DFT results

| Crystal | Space group | System | Theory | Remark | Result |
|---|---|---|---|---|---|
| N-adsorbed RuAl(110) (θ = 4.0 N/nm², initially adsorbate-free surface) | - | 1.00 nm² surface cell | RPBE//r²SCAN+rVV10 | r2SCAN+rVV10 missed its lab check on level shifts; r2SCAN+rVV10's magnetism here may be an artefact | φ 5.02 eV; work-function difference, modified minus unmodified surface 0.44 eV |
| amorphous In-Ga-Zn oxide (In:Ga:Zn = 2:1:1) | - | Zn atom (neighbours O at 1.91, 1.97, 1.97 and 2.06 Å; H at 1.80 Å; nearest metal Ga at 2.93 Å; 1.8 Å from the defect) at interstitial H (charge 0; as H on metal; nearest metals Zn at 1.8 Å, Zn at 1.9 Å, In at 2.0 Å, Zn at 2.4 Å and Ga at 3.2 Å) | HSE06 on r²SCAN geometries | a learned potential made the glass; the isotropic part lacks core polarization; this form is never the stable one in HSE06 | contact hyperfine coupling to the Zn-67 nucleus -30.5 MHz; principal ⁶⁷Zn HFCC (smallest in magnitude) -17.6 MHz; intermediate-magnitude ⁶⁷Zn A-tensor principal component -33.1 MHz; largest-magnitude ⁶⁷Zn A-tensor principal component -40.7 MHz |
| SiMe(OMe)3 adsorbed on α-cristobalite SiO2(101) with 4.9 single silanols per nm² | - | undissociated, 0.61 molecules/nm² | r²SCAN+rVV10 | this method missed its lab check | Ead (negative values indicate attraction to the surface) -1.10 eV |
| W(110) (clean surface) | - | tetrakis(ethylmethylamido)hafnium adsorbed on a full inhibitor layer of ethanol (bound by EtOH → C2H5O* + ½ H2; 6.7 per nm²), less one molecule per cell,, 1.48 nm² surface unit cell, gas-phase pressure of 10 Pa | transition-state theory on rev-vdW-DF2//r²SCAN+rVV10 | not checked against measurements; the reference layer relaxed to a lower form; with estimated vibrations | log10(equilibrium coverage) of the molecularly adsorbed species at 250 °C, as a fraction of sites and with reactions neglected -10.6 |
| Rh | Fm-3m, #225 | nitrogen at an interstitial site | PBEsol + defect scattering theory | - | residual resistivity per atomic percent in the dilute limit 2.24 μΩ cm per at.% |
| β-Si3N4 | - | vacancy–hydrogen complex (V_N–H_i), charge-state-specific ground-state geometry | DD-r²SCAN | not checked against measurements | lowest eigenvalue of the elastic dipole tensor in charge state +2, with the Fermi level at the VBM (positive for lattice expansion) -0.9 eV; intermediate principal double-force moment of the defect (elastic dipole, positive = expansive), charge +2, Fermi level at the top of the valence band 5.7 eV; elastic dipole tensor, max. principal value (q = +2, EF at VBM, > 0 for expansion) 9.6 eV |
| polar Pca2₁ phase of ZrO2 with 25 cat.% Ti | - | relaxed lattice parameters and positions (zero stress), one Zr24Ti8O64 SQS, no configurational averaging | r²SCAN+rVV10 | - | mean Bader charge on Ti atoms 2.35 e; mean Bader charge on Zr atoms 2.69 e; mean Bader charge on O atoms -1.30 e |
| TiAl3 intermetallic | I4/mmm, #139 | lanthanum impurity atoms dissolved, chemical potentials bounded by the elemental phases or spontaneous vacancy formation, competing compounds not considered | optB86b-vdW on r²SCAN geometries | the same calculation in r2SCAN missed its lab check | Q (V_Al mechanism, equilibrium, Ti-rich, from the most stable site) 2.56 eV; equilibrium activation energy Q for diffusion via Al vacancies in the Al-rich limit, measured from its lowest-energy site 4.47 eV |
| Pt(111) with 0.9 F per nm² on its terrace | - | etch step *PtF5 + *F → PtF6(g) (the Pt is an adatom, and takes F from the terrace), 1.07 nm² cell | rev-vdW-DF2//r²SCAN+rVV10 | not checked against measurements; its electronic state is in doubt | E(adsorbed product, lowest form found) − E(reactant state) 0.11 eV |
| cleavage of the Si–C bond in Si(CH2SiH3)2F-CH2SiH3 (model cluster for SiC or SiCO) by aqueous HF2⁻ | - | with 3 extra water molecules treated explicitly, 1 mol L⁻¹ etchant, direct pathway involving no adduct | PBE0-D3(BJ)/SMD//B3LYP-D4 | this method missed its lab check; B3LYP-D4 and ωB97M-V disagree, so the saddle may be misplaced | overall free-energy barrier ΔG‡ (25 °C, largest climb from the reactants or any earlier minimum) 164.5 kJ/mol; log10 of the per-bond transition state theory rate in s⁻¹ at 25 °C in 1 M etchant -16.0 |
| amorphous InGaZnO4 with a low mass density of 5.24 g cm⁻³ | - | In atom (neighbours O at 2.08, 2.10, 2.12, 2.13 and 2.14 Å; nearest metal In at 3.23 Å; 4.66 Å from the defect) at an O vacancy (charge +1; the missing O was bonded to 2 In, 1 Ga and 1 Zn; nearest metals Ga at 1.8 Å, Zn at 2.3 Å, In at 2.4 Å, In at 3.1 Å and Ga at 3.7 Å) | DFT (r2SCAN) | not checked against measurements; a learned potential made the glass; this method's Ga and In couplings were 30 to 70% too small in two measured radicals; the isotropic part lacks core polarization; this form is never the stable one in HSE06 | isotropic hyperfine parameter a for In-115 154 MHz; smallest-magnitude principal value of the ¹¹⁵In hyperfine tensor 151 MHz; intermediate-magnitude principal value of the ¹¹⁵In hyperfine tensor 152 MHz; largest-magnitude principal value of the ¹¹⁵In hyperfine tensor 160 MHz |
| gaseous RuI(CO)2⁻ | - | singlet, anion of: dicarbonyliodoruthenium | ωB97X-D3(BJ) | - | net atomic charge of ruthenium in the Hirshfeld scheme 0.00 e; net atomic charge of iodine in the Hirshfeld scheme -0.45 e; sum of the C and O Hirshfeld charges in each carbonyl ligand -0.28 e |
| Al0.83Sc0.17N (wurtzite), In content 8.33% of cation sites | - | σ = 0, Al36Sc8In4N48 SQS (one configuration), lowest path found for P reversal of 48 f.u., no constraint on the path | HSE06 on r²SCAN+rVV10 geometries | - | calculated bandgap (at the transition state) 3.98 eV |
| [Co(SO4)(H2O)5] dissolved in water | - | octahedral, quartet, ligand bound by 1 sulfuryl O; ligand, in any protonation state: sulfate | ωB97M-V/SMD//B3LYP-D4 with no outer waters | - | IAO partial charge of Co 1.42 e; IAO-derived net charge of bound SO4 -1.69 e; average H2O ligand charge (IAO) 0.05 e; most positive H atomic charge (IAO) 0.435 e; net spin population (α − β) on Co 2.79 |
| gaseous Mo(CO)4(NH3)⁺ | - | doublet, cation of: amminetetracarbonylmolybdenum | ωB97X-D3(BJ) | - | zero-point energy correction 1.941 eV |
| bare Cu(111) slab | - | Mo atom (in MoO2; bonded to 2 O, and to 3 Cu of the surface) of the adsorbed product of the step MoO2Cl* → MoO2* + Cl* (earlier: MoO2Cl2 dissociates at its bond to Cl), at a coverage of 1.14/nm² | PBEsol ΔSCF on r²SCAN+rVV10 geometries | its lab check passed, but had no case like this; its calibration, in a metal, may not carry over; the product may have lower forms; about the mean of a spin-split line; less sure for a transition metal in a compound | Mo 3d5/2 XPS peak position on a Fermi-referenced binding-energy scale calibrated with one measured line 228.49 eV |